First-principles data

Q: What does GAM give for the point defect Ga_Pb in CsAgPbF6 (P312, no. 149) (dopant: Ga, 25%)?
A: The theoretical widest band gap in the vicinity of the Fermi level is 2.477 eV and the theoretical E_gap (HOMO-LUMO) is 0.000 eV.

Q: What does evGW@r²SCAN give for MgTl2SiTe4 (I-42m, no. 121)?
A: The theoretical widest band gap in the vicinity of the Fermi level is 1.325 eV and the theoretical E_gap (HOMO-LUMO) is 1.325 eV.

Task: estimate the LDA result for the point defect Bi_Ca in CaAg2Se2 (P-3m1, no. 164) (1 of 6 replaced).
Answer: theoretical widest band gap in the vicinity of the Fermi level 0.818 eV and theoretical E_gap (HOMO-LUMO) 0.000 eV

Q: What does HSE06 give for a neutral Fe interstitial in RaFeTeO6 (P312) (27-atom cell) (remark: doubtful: the run may have ended in a false, metastable or unconverged electronic or spin state)?
A: The theoretical widest band gap in the vicinity of the Fermi level is 1.488 eV, the theoretical E_gap (HOMO-LUMO) is 0.000 eV, the total spin moment per cell is 12 μB and the largest local magnetic moment (spin contribution) is 3.607 μB.

Task: estimate the HSE06 result for the point defect Cr_Ga in chalcopyrite CuGaTe2 (1 of 10 replaced) (remark: doubtful: the k-mesh, or the interpolation on it, may be too coarse).
Answer: theoretical widest band gap in the vicinity of the Fermi level 0.687 eV
In the lab, undoped CuGaTe2 (chalcopyrite, I-42d) shows a band gap of 1.18 eV.

Task: estimate the HSE06 result for the point defect Sr_K in cubic KTaO3 (1 of 8 replaced).
Answer: theoretical widest band gap in the vicinity of the Fermi level 3.583 eV and theoretical E_gap (HOMO-LUMO) 0.000 eV
Measurements on undoped KTaO3 (cubic perovskite, Pm-3m) find a band gap of 3.57 eV (electroreflectance).

Task: estimate the r2SCAN result for CdZnSeTe (Pmn21).
Answer: theoretical widest band gap in the vicinity of the Fermi level 0.877 eV and theoretical E_gap (HOMO-LUMO) 0.877 eV

Q: What does GW (G0W0 from r²SCAN) give for the point defect Bi_Te in CdGa2Se2Te2 (C2, no. 5) (1 of 10 replaced)?
A: The theoretical widest band gap in the vicinity of the Fermi level is 0.802 eV and the theoretical E_gap (HOMO-LUMO) is 0.802 eV.

Task: estimate the r2SCAN result for the point defect Y_Bi in rhombohedral BiAlO3 (R3c, no. 161) (1 of 8 replaced).
Answer: theoretical widest band gap in the vicinity of the Fermi level 3.619 eV and theoretical E_gap (HOMO-LUMO) 3.619 eV

Q: What does PBEsol give for the point defect S_Se^{0} in Cs2PtSSe (Imm2, no. 44) (supercell size: 35 atoms)?
A: The theoretical widest band gap in the vicinity of the Fermi level is 1.051 eV and the theoretical E_gap (HOMO-LUMO) is 1.051 eV.

Q: What does r²SCAN+D3(BJ)-ATM give for the point defect V_Ti^{0} in Ba2TiSnO6 (Fm-3m, no. 225) (supercell size: 40 atoms)?
A: The theoretical widest band gap in the vicinity of the Fermi level is 3.296 eV and the theoretical E_gap (HOMO-LUMO) is 0.000 eV.

Q: What does PBEsol+D3(BJ) give for NaCaClBr2 (Cmcm)?
A: The theoretical widest band gap in the vicinity of the Fermi level is 4.117 eV and the theoretical E_gap (HOMO-LUMO) is 4.117 eV.

Q: What does HSE06 give for the point defect Si_P in lacroixite (NaAlPO4F) (1 of 4 replaced)?
A: The theoretical widest band gap in the vicinity of the Fermi level is 6.038 eV, the theoretical E_gap (HOMO-LUMO) is 1.546 eV, the total spin moment per cell is 1 μB and the largest local magnetic moment (spin contribution) is 0.380 μB.

Q: What does r2SCAN give for a two-dimensional structure of Th2S2SeH2?
A: The theoretical widest band gap in the vicinity of the Fermi level is 3.128 eV and the theoretical E_gap (HOMO-LUMO) is 3.128 eV.

Q: What does r2SCAN give for the point defect Ag_Pb in galena (PbS) (1 of 16 replaced)?
A: The theoretical widest band gap in the vicinity of the Fermi level is 0.484 eV and the theoretical E_gap (HOMO-LUMO) is 0.000 eV.
As measured, undoped PbS (cubic, Fm-3m) has a band gap of 0.41 eV (298 K).

Task: estimate the PBEsol result for the point defect Hf_Ti^{0} in a sheet of Hf2TiSe6 (supercell size: 36 atoms).
Answer: theoretical widest band gap in the vicinity of the Fermi level 0.249 eV and theoretical E_gap (HOMO-LUMO) 0.249 eV